Computed values

Calculations on a Si dangling bond (backed by three C) near the interface of SiO2 on the polar faces of 4H-SiC (model 3) (0.6 Å into the 4H-SiC from interface 1, the Si face, (0001), of 4H-SiC against SiO2, total charge 0, reaction: Si• + HCl → Si-Cl + H) with r2SCAN+rVV10 (remark: one path at one site in one model; the released atom ends up bonded, not free; not checked against measurements) yield a forward barrier of 0.50 eV, a reverse barrier of 2.91 eV and a reaction energy (final less initial state) of -2.41 eV.
With DFT-r2SCAN, we obtain for a near-interface Si dangling bond backed by three Si, Al2O3 on Si(001) (0.9 Å into the Si from interface 1, the upper (001) face of Si against Al2O3, total charge -1, reaction: Si-H + H in a bond of the channel → bare Si + H2) (remark: one path at one site in one model; the bonds that change differ from those named; the same calculation in HSE06 missed its lab check) a forward barrier of 1.97 eV.
Calculations on an intact Si–O bond close to the SiO2/polar-face GaN interface (1.3 Å into the amorphous SiO2 from interface 1, the Ga face, (0001), of GaN against SiO2, total charge 0, reaction: among the atoms of Si-O + HCl, a step that breaks O-H and forms O-H) with RPBE (remark: one path at one site in one model; a more direct path may be much lower; not checked against measurements) yield a forward barrier of 1.07 eV and a reverse barrier of 1.24 eV.
With HISS, we obtain for an O vacancy near the interface of SiO2 on Si0.75Ge0.25(001) strained to Si (5.7 Å into the amorphous SiO2 from interface 1, total charge 0, reaction: Si-Si + NH3 → Si-NH2 + H-Si) (remark: one path at one site in one model; an end point may not be fully relaxed; may include a change elsewhere in the stack; the path dips below its start; not checked against measurements) a forward barrier of 0.87 eV and a reaction energy (final less initial state) of -1.57 eV.
With DFT-r2SCAN, we obtain for a threefold-coordinated Si atom with one dangling bond and three Si neighbours, near the interface between SiO2 and Si(001) (model no. 3) (0.8 Å into the Si from interface 2, total charge 0, reaction: Si• + H2O → Si-OH + H) (remark: one path at one site in one model; the bonds that change differ from those named; the released atom ends up bonded, not free; an end point may not be fully relaxed; the reactants have a lower arrangement; not checked against measurements) a forward barrier of 0.86 eV.
With DFT-HSE06, we obtain for an intact Si–O bond near the interface between HfO2 and Si(001) (0.4 Å into the Si from interface 1, the upper (001) face of Si against HfO2, total charge 0, reaction: Si-O + H2O → Si-OH + H-O) (remark: one path at one site in one model; the bonds that change differ from those named; not checked against measurements) a forward barrier of 1.42 eV, a reverse barrier of 0.86 eV and a reaction energy (final less initial state) of 0.56 eV.
Calculations on an intact Si–O bond near the interface between Si4O5N2 and Si(001) (1.3 Å into the Si from interface 2, total charge 0, reaction: Si-O + H2 → Si-H + H-O) with r2SCAN+rVV10 (remark: one path at one site in one model; not checked against measurements) yield a forward barrier of 1.14 eV, a reverse barrier of 1.09 eV and a reaction energy (final less initial state) of 0.04 eV.
With DFT-HSE06, we obtain for an O vacancy near the interface of GeO2 on Ge(001) (1.9 Å into the amorphous GeO2 from interface 1, total charge 0, reaction: Ge-Ge + HF → Ge-F + H-Ge) (remark: one path at one site in one model; not checked against measurements) a forward barrier of 1.88 eV.
With DFT-r2SCAN, we obtain for an unsaturated bond on a Ga atom bonded to three As atoms, close to the interface of Al2O3 on In0.5Ga0.5As(110) (1.2 Å into the In0.5Ga0.5As from interface 1, the upper (110) face of In0.5Ga0.5As against Al2O3, total charge -1, reaction: Ga-H + H in a bond of the channel → bare Ga + H2) (remark: one path at one site in one model; the bonds that change differ from those named; not checked against measurements) a forward barrier of 0.83 eV, a reverse barrier of 0.89 eV and a reaction energy (final less initial state) of -0.07 eV.
Calculations on an O monovacancy near the interface of ZnO(11-20) capped with amorphous Al2O3 (2.3 Å into the ZnO from interface 1, total charge 0, reaction: the O vacancy + H2 → 2 H on its cations) with RPBE (remark: one path at one site in one model; more than one step, with one saddle converged; not checked against measurements) yield a forward barrier of 0.34 eV and a reverse barrier of 1.19 eV.
Calculations on a N3≡Ga• dangling bond near the SiO2/Al0.25Ga0.75N polar-face interfaces (0.6 Å into the Al0.25Ga0.75N from interface 1, the metal face, (0001), of Al0.25Ga0.75N against SiO2, total charge 0, reaction: among the atoms of Ga• + HF, a step that breaks F-H and forms Al-F and O-H) with HISS (remark: one path at one site in one model; a more direct path may be much lower; an end point may not be fully relaxed; the start is hardly a minimum; the climb out of an intermediate well exceeds this barrier; more than one step, with one saddle converged; no saddle lies above both ends; not checked against measurements) yield a forward barrier of 0.00 eV.
Calculations on a regular As-As bond near the Al2O3/As-terminated GaAs(001) interface (1.0 Å into the GaAs from interface 1, the upper As-terminated (001) face of GaAs against Al2O3, total charge 0, reaction: As-As + NH3 → As-NH2 + H-As) with DFT-r2SCAN (remark: one path at one site in one model; not checked against measurements) yield a forward barrier of 1.96 eV.